Computed values

the gas-phase dissociative ionization e⁻ + LaHCl2 → LaHCl⁺ + Cl + 2 e⁻ by ωB97M-V//ωB97X-D3(BJ) (remark: not checked against measurements) -> thermodynamic threshold energy at 0 K 11.12 eV
gaseous SbClBr2, name: dibromochloroantimony by binary-encounter-Bethe (BEB) theory on Hartree-Fock orbitals with an ωB97M-V threshold (remark: not checked against measurements) -> Maxwellian-averaged ionization rate coefficient at an electron temperature of 2 eV 3.8e-16 m³/s, Maxwellian-averaged ionization rate coefficient at an electron temperature of 3 eV 3.4e-15 m³/s, Maxwellian-averaged ionization rate coefficient at an electron temperature of 5 eV 2.3e-14 m³/s, Maxwellian-averaged ionization rate coefficient at an electron temperature of 10 eV 1.1e-13 m³/s
zinc-blende Ge0.5Si0.5, W at an interstitial site (W_i), ordered model, neutral, 1e20 defects/cm³ by r2SCAN + T-matrix and Boltzmann transport (remark: this method missed its lab check; the real, disordered material conducts heat much less well) -> lattice thermal conductivity at 300 K with a boundary scattering length of 20 nm 6.33 W/(m K), lattice thermal conductivity at 300 K with a boundary scattering length of 100 nm 11.0 W/(m K), lattice thermal conductivity at 300 K with a boundary scattering length of 1000 nm 18.0 W/(m K)
a-Nb2O5, one H2 molecule, at one cell's bottleneck, in a ring of 6 Nb and 6 O atoms, centred 2.03 Å from the nearest atom of the undisturbed glass, closest contact H to O 2.04 Å by r2SCAN on r2SCAN+rVV10 geometries (remark: not checked against measurements; a learned potential made the glass) -> permeation energy barrier ΔE_perm (top of the easiest pathway through the glass, with the free gas as zero) 0.92 eV, migration barrier from the lowest-energy site to the highest saddle point on the most favorable path through the glass 0.86 eV
hydroxylated α-Al2O3(0001), with 15.3 bridging OH per nm², band of the O-H stretch of hydrogen-bonded OH bonded to two Al (the highest in wavenumber of 3 such; one mode per cell) at the reacting site after the step O-H* + MoF6 → O-MoF5* + HF, 1.4 nm² cell by DFT-PBEsol (remark: not checked against measurements; the product may have lower forms) -> absolute IR intensity A per cell (E-field perpendicular to the surface) 87 km/mol
a vacancy of O at the 180° domain wall on (10-10) in wurtzite ZnO, the zigzag inversion boundary IDB*, charge +2, one defect per 201 Å² of wall, wall moving held flat by r2SCAN+rVV10 (remark: not checked against measurements; uncorrected for its images' field, which can attract the wall) -> migration barrier for the domain-wall step through the defect, easier direction 2.110 eV, energy barrier for the domain wall to step through the defect in the harder direction 2.592 eV, Ea for domain-wall motion past the defect (overall, easy direction) 3.238 eV, largest overall uphill energy for the domain wall to get past the defect, harder of the two directions 3.242 eV
molybdenum (Im-3m, No. 229), under a constant hydrostatic pressure of 8 GPa, in tension along [111], other stresses relaxed, stress and strain counted from the hydrostatic state by DFT-PBEsol -> true tensile stress at 1% strain 3.14 GPa, true tensile stress at 2.5% strain 7.29 GPa, true tensile stress at 5% strain 13.0 GPa, true tensile stress at 7.5% strain 18.1 GPa, true tensile stress at 10% strain 22.5 GPa, true tensile stress at 12.5% strain 25.7 GPa
gaseous As(OEt)3, name: triethoxyarsine by ωB97M-V//ωB97X-D3(BJ) -> oxygen 2p content of the orbital vacated by vertical electron removal 55 %, arsenic 4p content of the orbital vacated by vertical electron removal 19 %, arsenic 4s content of the orbital vacated by vertical electron removal 12 %, hydrogen 1s content of the orbital vacated by vertical electron removal 7 %, carbon 2p content of the orbital vacated by vertical electron removal 4 %, root-mean-square radius of the orbital emptied on vertical ionisation 1.9 Å
the gas-phase dissociation Sr(allyl)2⁻ → Sr(allyl) + allyl⁻ by ωB97M-V//ωB97X-D3(BJ) (remark: not checked against measurements) -> dissociation energy D_0 2.32 eV
H_i point defect near the interface of a-Hf0.5Zr0.5O2 on a-SiO2, 1.3 Å into the amorphous SiO2 from interface 1, bonded to 1 O at charge +1, bonded to 1 Si at charge -1 by hybrid DFT (HSE06) (remark: one site in one model; shallow levels aren't counted; its depth differs with its charge) -> equilibrium trap charge state with EF at Ev of a-Hf0.5Zr0.5O2 1 e, stable charge state with the Fermi level at the conduction band minimum of a-Hf0.5Zr0.5O2 -1 e
interstitial N2 in a-InGaZnO with In:Ga:Zn = 5:1:3, mean over sites beside voids, Fermi level at the conduction band minimum, against N2 gas by hybrid DFT (HSE06) (remark: a learned potential made the glass; not checked against measurements; without dispersion) -> formation energy in charge state 0 1.56 eV
aqueous [Ga(CH3O3S)(H2O)5]²⁺, octahedral, singlet, ligand bound by 1 sulfuryl O; ligand, in any protonation state: methanesulfonate by ωB97M-V/SMD//B3LYP-D4 with 12 explicit outer waters -> intrinsic atomic orbital charge summed over the explicit outer waters 0.79 e
the gas-phase dissociation PH(NMe2)⁻ → P(NMe2) + H⁻ by ωB97M-V//ωB97X-D3(BJ) (remark: not checked against measurements) -> dissociation energy D_0 3.07 eV
B1 titanium monocarbide by r2SCAN + Boltzmann transport with electron-phonon scattering (remark: this method missed its lab check on Hall coefficients for a constant mean free path) -> weak-field ordinary Hall coefficient at 295 K 0.791 ×10⁻¹⁰ m³/C, phonon-limited Hall mobility μH at 295 K 6.9 cm² V⁻¹ s⁻¹
Mg-Zr co-doped wurtzite GaN with 16.7% Mg and 16.7% Zr on the cation sites, (0001) film at +2% biaxial strain, one quasi-random Ga32Mg8Zr8N48 cell by DFT (LDA) (remark: the same calculation in HSE06 missed its lab check) -> calculated VBM–CBM gap (counting any defect levels) 1.74 eV
zero-bias junction of w-Al0.67Sc0.33N(0001) with C-terminated TiC(111) on both sides, 8 cation planes thick, ordered alloy with zigzag chains of the rarer cation, rock-salt TiC strained to fit the film, single domain by RPBE on r2SCAN+rVV10 geometries (remark: not checked against measurements; the electrode is strained by up to 7.1%; an electrode reconstructed; an interface reacted; a band edge is near the Fermi level in r2SCAN+rVV10, so carriers may spill into the film) -> Ez in the film (+z along the out-of-plane polarization) -8.1 MV/cm
amorphous TiO2 surface with an OH density of 4.1 nm⁻², reaction O-H* + Ru(tmm)(CO)3 → O-Ru(CO)3(tmm·H)* (Ru(tmm)(CO)3 = tricarbonyl(trimethylenemethane)ruthenium) at a full inhibitor layer of trimethoxy(propyl)silane (bound by Si(nPr)(OMe)3 + H* → SiC5H13O2* + CH4O; 2.0 per nm²), 1.46 nm² cell by r2SCAN+rVV10 (remark: one patch of a glass that a learned potential made) -> dTS(H–C), reacting atoms 1.23 Å, dTS(Ru–O), reacting atoms 3.15 Å, dTS(O–H), reacting atoms 1.49 Å, dTS(Ru–C), reacting atoms 2.52 Å
polar orthorhombic Hf0.5Zr0.5O2 with both Si substitution (3.12% of cation sites) and uncompensated O-site vacancies (3.12% of O sites), stress-free, one quasi-random Zr16Hf15SiO62 cell by DFT (r2SCAN) (remark: not checked against measurements) -> mean static dielectric constant at fixed strain 24.2, direction-averaged optical permittivity 5.24, ε11^S (static, a = long axis) 21.1, static relative permittivity εr along the b axis at constant strain 25.2, static dielectric constant parallel to the polarization axis c at constant strain 26.4
non-crystalline SiO2 carrying 4.1 fluorine atoms per nm² of surface, surface O atom (bonded to Si, and to Hf of the adsorbate; 0.1 Å below the adsorbate-free surface's top heavy atom) beside reacted Hf(OMe)4 (split into C3H9HfO3 (on O) and CH3O (on Si)), coverage 0.69 per nm² by r2SCAN ΔSCF on r2SCAN+rVV10 geometries (remark: its lab check passed, but had no case like this; one small patch, and a learned potential made the glass; the surface is metastable, as it has a lower form; other products may be lower) -> O 1s BE (vs. E_vac of the adsorbate-free surface, one-point calibration to experiment) 537.06 eV, ΔBE(O 1s) vs. the substrate peak -1.74 eV, initial-state O 1s chemical shift referenced to the substrate signal -1.35 eV, relaxation contribution to the O 1s chemical shift with respect to the substrate peak -0.39 eV
HF adsorbed on bare monoclinic WO3(001), coverage 0.92 per nm², intact by HSE06-D3//r2SCAN+rVV10 (remark: not checked against measurements) -> electronic adsorption energy ΔE_ads, exothermic negative -0.54 eV
rutile stannic oxide, Cl dopant on an O site (ClO) by hybrid DFT (HSE06) -> minimum Cl–Sn interatomic distance in charge state +1 2.36 Å, off-center distance of the Cl dopant, charge state +1 0.30 Å
LuPtAl (Pnma, No. 62), r2SCAN structure, axes b < a < c by DFT-PBEsol -> ⟨vF⟩ 5.42 ×10⁵ m/s
zinc-blende boron phosphide (F-43m, No. 216), In dopant on a B site (InB), neutral by HSE06 (partly with r2SCAN force constants) + T-matrix and Boltzmann transport (remark: the same calculation in r2SCAN missed its lab check; from a small supercell, whose images affect the defect strongly) -> number density of defects degrading the 300 K lattice thermal conductivity by 10% 1.3e+18 cm^-3, number density of defects degrading the 300 K lattice thermal conductivity by 50% 2.6e+19 cm^-3
gas-phase ion-pair formation e⁻ + Ru(EtCp)Et(CO) → Ru(EtCp)Et⁻ + CO⁺ + e⁻ by PBE0-D3(BJ)//ωB97X-D3(BJ) (remark: not checked against measurements) -> thermodynamic threshold energy at 0 K 15.95 eV
perovskite (SrTiO3)_8 containing 7 substitutional Zr at Ti positions, one quasi-random cell, stress-free by r2SCAN+rVV10 (remark: not checked against measurements) -> total energy minus the combined energy of 0.125 SrTiO3 and 0.875 SrZrO3, each in the perovskite structure 44.2 meV per formula unit
gaseous SF5Br⁺, doublet, cation of: bromopentafluorosulfur by ωB97X-D3(BJ) -> Hirshfeld charge on S 0.64 e, min. signed Hirshfeld charge on one F atom -0.02 e, maximum Hirshfeld partial charge among the F atoms 0.02 e, Hirshfeld charge on Br 0.41 e, Hirshfeld spin on S 0.00, lowest Hirshfeld spin population on a single F atom 0.00
HCl adsorbed on β-Si3N4(0001) with 6.0 Cl and 6.0 NH per nm², coverage 0.67 per nm², intact by ωB97M-V//r2SCAN+rVV10 (remark: not checked against measurements) -> electronic adsorption energy ΔE_ads, exothermic negative -0.16 eV
gas-phase dissociative ionization e⁻ + IrCp(C2H4)(CO) → IrCp(CO) + C2H4⁺ + 2 e⁻ by PBE0-D3(BJ)//ωB97X-D3(BJ) (remark: not checked against measurements; a ground state's spin is unsure) -> thermodynamic threshold energy at 0 K 12.92 eV
a-Ga-Zn-O (cation ratio Ga:Zn = 2:1), O atom (bonded to 3 Ga; 3.50 Å from the defect) at interstitial H (charge +1; as a hydroxyl; nearest metals Ga at 2.4 Å, Zn at 2.5 Å, Ga at 2.7 Å, Ga at 2.8 Å and Zn at 2.8 Å) by DFT (r2SCAN) (remark: not checked against measurements; a learned potential made the glass; without the cell's charged background, about 0.2 eV higher per unit of positive charge; with the core hole its sign may differ) -> O 1s binding energy shift without final-state effects, relative to the O average in the defect-free film 0.23 eV, initial-state contribution to the O 1s binding energy shift, referenced to the same atom with no defect present 0.22 eV
monoclinic (P21/c) ZrO2 with Ba on 3.12% of the cation sites and compensating vacancies on 1.56% of the O sites, clamped to the polar phase's (111) plane at +2% biaxial strain, in its own lowest orientation, one quasi-random Zr31BaO63 cell by DFT (r2SCAN) (remark: not checked against measurements) -> relative energy with respect to the ferroelectric Pca2_1 film -11.6 meV per formula unit
CH adsorbed on Ir(111) with an O precoverage of 5.8 nm⁻², 1.03 nm² cell by rev-vdW-DF2 -> q_ads (Bader) -0.28 e, work-function difference between the surface with and without the adsorbate -0.23 eV, top harmonic vibrational frequency of the adsorbed species 3011 cm⁻¹
amorphous HfO2 surface with an OH density of 6.7 nm⁻², reaction C2H5O* + H2O → EtOH + OH* at a full inhibitor layer of ethanol (bound by EtOH + OH* → C2H5O* + H2O; 5.9 per nm²), 1.19 nm² cell, gas at 10 Pa by transition-state theory on HSE06-D3(BJ)//r2SCAN+rVV10 (remark: r2SCAN+rVV10 missed its lab check on layers' densities and losses; one patch of a glass that a learned potential made; the reference surface relaxed to a lower form) -> Arrhenius activation energy of the reaction from the adsorbed state at 250 °C 0.65 eV, log10 k_fwd (k_fwd in s⁻¹, adsorbed reactant) at 250 °C 6.7, log10 of the back-reaction rate constant in s⁻¹ at 250 °C 12.0, Arrhenius desorption energy E_des of the gaseous product, T = 250 °C 0.48 eV, log10 of the desorption rate constant of the gaseous product in s⁻¹ at 250 °C 12.9, log10 of the reaction probability per surface collision at 250 °C -1.6